Calculations on CsKCdO2 [C2/m, no. 12] with N12 (remark: doubtful) yield a direction-averaged optical dielectric constant of 3.762 and a directionally averaged long-wavelength refractive index of 1.940.
With DFT-PBEsol, we obtain for Mg2GeTe4 [I-42m, no. 121] (remark: doubtful) a direction-averaged optical dielectric constant of 7.652 and a directionally averaged long-wavelength refractive index of 2.766.
With r2SCAN+D3(BJ)-ATM, we obtain for GeSe2 [I-42d, no. 122] (-1.5% biaxial strain in the (110) plane) a direction-averaged optical dielectric constant of 6.595 and a directionally averaged long-wavelength refractive index of 2.568. As measured, unstrained GeSe2 (phase not stated) has a refractive index of 2.83 (at 589 nm, middle principal value).
With DFT-PBEsol, we obtain for ordered YAgSe0.5S1.5 [Cm, no. 8] a direction-averaged optical dielectric constant of 7.615 and a directionally averaged long-wavelength refractive index of 2.760.
With EV93, we obtain for RbClF [I4/mmm] (on the lattice of CsClF) a direction-averaged optical dielectric constant of 2.371, a directionally averaged long-wavelength refractive index of 1.540 and a birefringence (ne − no) of 0.435.
Calculations on ScCd3AlO6 [R3m] (on the lattice of ScZn3AlO6) with GAM yield a direction-averaged optical dielectric constant of 4.249 and a directionally averaged long-wavelength refractive index of 2.061.
Calculations on RbAuSeO2 [C2/c, no. 15] with r2SCAN+D3(BJ)-ATM yield a direction-averaged optical dielectric constant of 3.776 and a directionally averaged long-wavelength refractive index of 1.943.
With DFT-r2SCAN, we obtain for Pb2O3 [P21/c] a direction-averaged optical dielectric constant of 6.519 and a directionally averaged long-wavelength refractive index of 2.553.
Calculations on CsK2Au3Bi2 [R-3m, no. 166] (on the lattice of CsRb2Au3Bi2) with DFT-r2SCAN (remark: doubtful) yield a direction-averaged optical dielectric constant of 8.859 and a directionally averaged long-wavelength refractive index of 2.976.
With DFT-r2SCAN, we obtain for Ba2CuAgO3 [Cm, no. 8] a direction-averaged optical dielectric constant of 4.241 and a directionally averaged long-wavelength refractive index of 2.059.
With DFT-r2SCAN, we obtain for Sr2LuBiO6 [Fm-3m, no. 225] a direction-averaged optical dielectric constant of 4.247, a directionally averaged long-wavelength refractive index of 2.061 and a birefringence (ne − no) of 0.000.
Calculations on BaSnO3 [Cmcm] with r2SCAN+D3(BJ)-ATM yield a direction-averaged optical dielectric constant of 4.245 and a directionally averaged long-wavelength refractive index of 2.060. Experimentally, BaSnO3 (Pm-3m) has a refractive index of 2.07 (single crystal, at 800 nm, melt-grown, ellipsometry). Experimentally, BaSnO3 (cubic perovskite, Pm-3m) has an electronic permittivity of 3.39 (single crystal, melt-grown, ellipsometry).
With DFT-PBEsol, we obtain for PbSi5C6 [Pmm2] (remark: doubtful) a direction-averaged optical dielectric constant of 8.337, a Tr(κL)/3 at 300 K of 115.1 W/(m K), an average κL at 300 K (isotopically pure) of 124.1 W/(m K) and a directionally averaged long-wavelength refractive index of 2.887.
With DFT-PBEsol, we obtain for Na2LaBiTeS3 [Pm, no. 6] a direction-averaged optical dielectric constant of 7.629 and a directionally averaged long-wavelength refractive index of 2.762.
Calculations on PbCO2Cl [C2/m] (+1% biaxial strain in the (010) plane) with SOGGA yield a direction-averaged optical dielectric constant of 4.583 and a directionally averaged long-wavelength refractive index of 2.141.
With DFT-r2SCAN, we obtain for RbInSnBr6 [P312, no. 149] a direction-averaged optical dielectric constant of 3.302 and a directionally averaged long-wavelength refractive index of 1.817.
With DFT-PBEsol, we obtain for Zn3SeS2 [Cc, no. 9] a direction-averaged optical dielectric constant of 6.524 and a directionally averaged long-wavelength refractive index of 2.554.
Calculations on ordered Cs0.5Rb0.5NaZrO3 [Amm2, no. 38] with DFT-r2SCAN yield a direction-averaged optical dielectric constant of 3.104 and a directionally averaged long-wavelength refractive index of 1.762.
With DFT-PBEsol, we obtain for ordered Ba0.5Sr0.5Al1.5Ga0.5O4 [P3, no. 143] a direction-averaged optical dielectric constant of 3.239, a directionally averaged long-wavelength refractive index of 1.800 and a birefringence (ne − no) of -0.041.
Calculations on ordered Hg0.25Mg0.75Se0.25Te0.75 [Amm2, no. 38] with DFT-PBEsol (remark: doubtful) yield a direction-averaged optical dielectric constant of 7.115 and a directionally averaged long-wavelength refractive index of 2.667.
Calculations on HfSn2S5Se [Cm, no. 8] with DFT-r2SCAN (remark: doubtful) yield a direction-averaged optical dielectric constant of 7.444 and a directionally averaged long-wavelength refractive index of 2.728.
Calculations on RbAuSeSO8 [P1, no. 1] with DFT-PBEsol yield a direction-averaged optical dielectric constant of 3.244 and a directionally averaged long-wavelength refractive index of 1.801.
Calculations on RbMgSb [P4/nmm, no. 129] (at 1.5 GPa) with DFT-PBEsol (remark: doubtful) yield a direction-averaged optical dielectric constant of 7.642 and a directionally averaged long-wavelength refractive index of 2.764.
With DFT-PBEsol, we obtain for Ba2ZrSnO6 [Fm-3m, no. 225] (at 4.5 GPa) a direction-averaged optical dielectric constant of 4.660, a directionally averaged long-wavelength refractive index of 2.159, a birefringence (ne − no) of 0.000 and a lowest optical phonon frequency at Γ (imaginary shown as negative) of -30.59 cm-1.
Calculations on BaSr4N2S2 [C2/m, no. 12] with r2SCAN+D3(BJ) (remark: doubtful) yield a direction-averaged optical dielectric constant of 5.324 and a directionally averaged long-wavelength refractive index of 2.308.
Calculations on Ga2AlAs3 [Cmc21] with DFT-PBEsol (remark: doubtful) yield a direction-averaged optical dielectric constant of 11.75 and a directionally averaged long-wavelength refractive index of 3.428.
With r2SCAN+D3(BJ), we obtain for CsRbAg2Se2 [P4mm] (on the lattice of CsRbNa2Se2) (remark: doubtful) a direction-averaged optical dielectric constant of 5.380 and a directionally averaged long-wavelength refractive index of 2.320.
With DFT-PBEsol, we obtain for Fr2KIBr2 [C2/m] a direction-averaged optical dielectric constant of 2.839 and a directionally averaged long-wavelength refractive index of 1.685.
Calculations on Na2GeClBr3 [Immm, no. 71] with DFT-PBEsol (remark: doubtful) yield a direction-averaged optical dielectric constant of 5.621 and a directionally averaged long-wavelength refractive index of 2.371.
Calculations on BaBiBS4 [C2/m, no. 12] with r2SCAN+D3(BJ) yield a direction-averaged optical dielectric constant of 5.805 and a directionally averaged long-wavelength refractive index of 2.409.
Calculations on CdInGaSe2Te2 [C2, no. 5] (-2.4% uniaxial strain along [001]) with DFT-PBEsol (remark: doubtful) yield a direction-averaged optical dielectric constant of 9.185 and a directionally averaged long-wavelength refractive index of 3.031.
With AK13, we obtain for ordered NaIn0.5Ga0.5S2 [I-4, no. 82] (on the lattice of Na2InGaSe4) a direction-averaged optical dielectric constant of 3.507, a directionally averaged long-wavelength refractive index of 1.873 and a birefringence (ne − no) of 0.023.